Computed values

H/Ge(100)-(2×1) with H-Ge-Ge-H dimers, etch step (*Ge)2(*GeH)GeH + HF(g) + H2O(g) → (*Ge)2GeHF + *GeH2 + H2O(g) (HF breaking the Ge-Ge dimer bond, with H2O as the proton's relay), 1.28 nm² slab model by transition-state theory on r2SCAN+rVV10 (remark: this method missed its lab check on barriers) → log₁₀ of the surface reaction rate constant k (s⁻¹) from the adsorbed state at 25 °C -11.6, log₁₀ of the surface reaction rate constant k (s⁻¹) from the adsorbed state at 250 °C -1.6, log₁₀ of the surface reaction rate constant k (s⁻¹) from the adsorbed state at 600 °C 3.7
hydroxylated (101) surface of α-cristobalite SiO2, 4.9 OH nm⁻², all single silanols, reaction O-SiMe3* + O3 → O-SiMe2(OOOMe)* (oxidant's insertion; following O-H* + SiMe3(NMe2) → O-SiMe3* + HNMe2; the grafted Si is bonded to one O of the surface), lateral cell area of 1.63 nm² by transition-state theory on HSE06-D3(BJ)//r2SCAN+rVV10 (remark: not checked against measurements; one determinant describes ozone poorly) → log10 k (s⁻¹) for barrier crossing from the adsorbed state, 300 °C -0.1, log10 k (s⁻¹) for barrier crossing from the adsorbed state, 400 °C 1.6
ScF3(100), fivefold site, ligand transfer F* + Hacac → acac* + HF, which hands acac to a top Sc atom (originally bonded to 5 F), A = 1.62 nm² per surface cell by transition-state theory on ωB97M-V//r2SCAN+rVV10 (remark: r2SCAN+rVV10 missed its lab check on barriers; a higher saddle may lie on the way; a lower path may exist; the products lie above the transition state) → log10 k (k in s⁻¹) at 150 °C, starting from the adsorbed state 1.3, log10 k (k in s⁻¹) at 250 °C, starting from the adsorbed state 3.3, log10 k (k in s⁻¹) at 350 °C, starting from the adsorbed state 4.7
otherwise H-covered 4H-SiC(0001), reaction NH2* → NH* + H* (decomposition of an adsorbed fragment; the group's H moves to a surface Si atom that is two bonds from its site) at two neighbouring top atoms (Si-NH2 and bare Si), lateral cell area of 0.98 nm² by transition-state theory on ωB97M-V//r2SCAN+rVV10 with a CCSD(T) cluster correction (remark: r2SCAN+rVV10 missed its lab check on barriers) → lg(k/s⁻¹) at 1100 °C 6.0, lg(k/s⁻¹) at 1350 °C 7.0, lg(k/s⁻¹) at 1600 °C 7.8
clean Si(001)-2×1, reaction H2O(g) → OH* + H* (dissociative adsorption) at neighbouring atoms of two dimers in one row (bare Ge and bare Ge), 2.36 nm² cell by transition-state theory on r2SCAN+rVV10 (remark: this method missed its lab check on barriers; a state with two lone dangling bonds may have a lower, spin-polarized form; the adsorbed state is at another site) → log10 k (s⁻¹) for barrier crossing from the adsorbed state, 400 °C 5.6, log10 k (s⁻¹) for barrier crossing from the adsorbed state, 600 °C 7.2, log10 k (s⁻¹) for barrier crossing from the adsorbed state, 800 °C 8.2, log10 k (s⁻¹) for barrier crossing from the adsorbed state, 1000 °C 8.9
otherwise hydrogen-terminated Si(001) 2x1 surface with rebonded SB-type steps, reaction PH2* + H* → PH* + H2(g) (elimination from an adsorbed fragment; the group's H leaves with the other site's H) at two neighbouring rebonded atoms at a step's foot (Si-PH2 and Si-H), lateral cell area of 4.73 nm² by transition-state theory on HSE06-D3(BJ)//r2SCAN+rVV10 (remark: not checked against measurements; the saddle may be that of another motion) → lg(k/s⁻¹) at 400 °C -2.4, lg(k/s⁻¹) at 600 °C 1.7, lg(k/s⁻¹) at 800 °C 4.3, lg(k/s⁻¹) at 1000 °C 6.1
Ru(0001) at a terrace loading of 4.0 F/nm², etch step *RuO + *F → RuOF(g) (the Ru is an adatom, and takes F from the terrace), A = 1.01 nm² per surface cell by transition-state theory on RPBE//r2SCAN+rVV10 (remark: not checked against measurements; a higher saddle may lie on the way; a structure isn't fully relaxed; its electronic state is in doubt; the products lie above the transition state) → log10[k(25 °C)/s⁻¹] for crossing the barrier 3.0, log10[k(250 °C)/s⁻¹] for crossing the barrier 7.3, log10[k(600 °C)/s⁻¹] for crossing the barrier 9.7
hydroxylated monoclinic ZrO2(-111) with 4.5 bridging OH/nm², reaction O-H* + BCl3 → O-BCl2* + HCl (first ligand exchange), lateral cell area of 1.33 nm² by transition-state theory on rev-vdW-DF2//r2SCAN+rVV10 (remark: r2SCAN+rVV10 missed its lab check on barriers) → log10 k (s⁻¹) for barrier crossing from the adsorbed state, 100 °C -2.0, log10 k (s⁻¹) for barrier crossing from the adsorbed state, 200 °C 1.0, log10 k (s⁻¹) for barrier crossing from the adsorbed state, 300 °C 3.0, log10 k (s⁻¹) for barrier crossing from the adsorbed state, 400 °C 4.4
amorphous Al2O3 with 7.2 OH per nm², reaction O-H* + HfCl4 → O-HfCl3* + HCl (first ligand exchange), 1.11 nm² cell by transition-state theory on r2SCAN+rVV10 (remark: this method missed its lab check on barriers; one patch of a glass that a learned potential made; other bonds change too; the products lie above the transition state; the saddle may be that of another motion) → log10 k (s⁻¹) for barrier crossing from the adsorbed state, 100 °C 3.8, log10 k (s⁻¹) for barrier crossing from the adsorbed state, 200 °C 6.1, log10 k (s⁻¹) for barrier crossing from the adsorbed state, 300 °C 7.6, log10 k (s⁻¹) for barrier crossing from the adsorbed state, 400 °C 8.7
hydroxylated monoclinic HfO2(-111), with 2.3 terminal OH and 2.3 bridging OH per nm², reaction O-Hf(NEtMe)3* → O-HfH(NEtMe)2* + MeN=CHMe (β-hydride elimination; following O-H* + Hf(NEtMe)4 → O-Hf(NEtMe)3* + HNEtMe; the grafted Hf is bonded to two O of the surface), 1.31 nm² cell by transition-state theory on RPBE//r2SCAN+rVV10 (remark: not checked against measurements; the products lie above the transition state) → lg(k/s⁻¹) at 100 °C -13.4, lg(k/s⁻¹) at 200 °C -7.8, lg(k/s⁻¹) at 300 °C -4.1, lg(k/s⁻¹) at 400 °C -1.5
otherwise adsorbate-free GaN(10-10) surface, reaction CH3* + H* → CH4(g) (recombinative desorption) at two bonded surface atoms (Ga-CH3 and N-H), lateral cell area of 1.32 nm² by transition-state theory on r2SCAN+rVV10 (remark: this method missed its lab check on barriers) → lg(k/s⁻¹) at 700 °C 1.0, lg(k/s⁻¹) at 900 °C 3.0, lg(k/s⁻¹) at 1100 °C 4.5
W(110) at a terrace loading of 0.9 Cl/nm², etch step *WO2Cl + *Cl → WO2Cl2(g) (the W is an adatom, and takes Cl from the terrace), A = 1.13 nm² per surface cell by transition-state theory on rev-vdW-DF2//r2SCAN+rVV10 (remark: not checked against measurements; a higher saddle may lie on the way; the products lie above the transition state) → common logarithm of the elementary-step rate constant in s⁻¹ at 25 °C, referenced to an intermediate -0.7, common logarithm of the elementary-step rate constant in s⁻¹ at 250 °C, referenced to an intermediate 5.1, common logarithm of the elementary-step rate constant in s⁻¹ at 600 °C, referenced to an intermediate 8.1
hydroxylated cubic bixbyite In2O3(111) with 3.4 bridging OH groups per nm², reaction O-H* + O-InMe2* → (O)2InMe* + CH4 (later ligand exchange; following O-H* + InMe3 → O-InMe2* + CH4; the grafted In is bonded to one O and one OH of the surface), lateral cell area of 1.78 nm² by transition-state theory on HSE06-D3(BJ)//r2SCAN+rVV10 (remark: r2SCAN+rVV10 missed its lab check on barriers; a lower path may exist) → lg(k/s⁻¹) at 100 °C -6.3, lg(k/s⁻¹) at 200 °C -2.2, lg(k/s⁻¹) at 300 °C 0.5, lg(k/s⁻¹) at 400 °C 2.4
Ti(0001) at a terrace loading of 0.8 I/nm², etch step *TiI + *I → TiI2(g) (the Ti is an adatom, and takes I from the terrace), A = 1.19 nm² per surface cell by transition-state theory on RPBE//r2SCAN+rVV10 (remark: not checked against measurements; its electronic state is in doubt; r2SCAN+rVV10's magnetism here may be an artefact; the products lie above the transition state; the saddle may be that of another motion) → log10[k(25 °C)/s⁻¹] for crossing the barrier 10.8, log10[k(250 °C)/s⁻¹] for crossing the barrier 11.5, log10[k(600 °C)/s⁻¹] for crossing the barrier 11.8
(110)-oriented MgF2 surface, ligand transfer F* + Si(CH3)4 → CH3* + SiF(CH3)3, which hands CH3 to a top Mg atom (originally bonded to 5 F), A = 1.58 nm² per surface cell by transition-state theory on rev-vdW-DF2//r2SCAN+rVV10 (remark: r2SCAN+rVV10 missed its lab check on barriers) → log10 k (k in s⁻¹) at 150 °C, starting from the adsorbed state -15.6, log10 k (k in s⁻¹) at 250 °C, starting from the adsorbed state -10.1, log10 k (k in s⁻¹) at 350 °C, starting from the adsorbed state -6.3
Mo(110), with half a layer of O in threefold hollows (2×1), reaction WF6 → WF5* + F* (dissociative adsorption), 1.12 nm² cell by transition-state theory on rev-vdW-DF2//r2SCAN+rVV10 (remark: r2SCAN+rVV10 missed its lab check on barriers; a structure isn't fully relaxed) → log10 k (s⁻¹) for barrier crossing from the adsorbed state, 300 °C 11.7, log10 k (s⁻¹) for barrier crossing from the adsorbed state, 400 °C 11.8
β-Si3N4(0001) with 6.0 NH2 and 6.0 NH per nm², reaction N-Ta(NtBu)(NEt2)2* + NH3 → N-Ta(NtBu)(NH2)(NEt2)* + HNEt2 (co-reactant's ligand exchange; following N-H* + Ta(NtBu)(NEt2)3 → N-Ta(NtBu)(NEt2)2* + HNEt2; the grafted Ta is bonded to one NH of the surface), 1.50 nm² cell by transition-state theory on ωB97M-V//r2SCAN+rVV10 (remark: r2SCAN+rVV10 missed its lab check on barriers) → log10 k (s⁻¹) for barrier crossing from the adsorbed state, 300 °C 4.7, log10 k (s⁻¹) for barrier crossing from the adsorbed state, 400 °C 6.0
OH-covered wurtzite ZnO(0001) with 5.6 bridging OH groups per nm², reaction O-H* + SnMe(NMe2)3 → O-SnMe(NMe2)2* + HNMe2 (first ligand exchange), lateral cell area of 1.08 nm² by transition-state theory on rev-vdW-DF2//r2SCAN+rVV10 (remark: r2SCAN+rVV10 missed its lab check on barriers; the polar slab has an unscreened field) → log10 k (s⁻¹) for barrier crossing from the adsorbed state, 100 °C 10.2, log10 k (s⁻¹) for barrier crossing from the adsorbed state, 200 °C 10.7, log10 k (s⁻¹) for barrier crossing from the adsorbed state, 300 °C 11.0, log10 k (s⁻¹) for barrier crossing from the adsorbed state, 400 °C 11.3
clean Si(001)-(2×1) with one subsurface Sb atom just below the reaction site, reaction AsH3(g) → AsH2* + H* (dissociative adsorption) at the two atoms of one dimer (bare Si and bare Si), lateral cell area of 2.36 nm² by transition-state theory on RPBE//r2SCAN+rVV10 (remark: r2SCAN+rVV10 missed its lab check on barriers; its electronic state is in doubt) → log10 k (s⁻¹) for barrier crossing from the adsorbed state, 800 °C 10.2, log10 k (s⁻¹) for barrier crossing from the adsorbed state, 1000 °C 10.6
(110) face of rutile TiO2 without adsorbates, etch step *OH + *OH → *O + H2O(g) (H2O forming from OH and a neighbouring OH; once the site has reacted with 2 HF), A = 1.15 nm² per surface cell by transition-state theory on rev-vdW-DF2//r2SCAN+rVV10 (remark: not checked against measurements; sensitive to the slab's thickness; the initial surface may have a lower form; the products lie above the transition state) → log10[k(25 °C)/s⁻¹] for crossing the barrier -6.1, log10[k(250 °C)/s⁻¹] for crossing the barrier 2.1, log10[k(600 °C)/s⁻¹] for crossing the barrier 6.4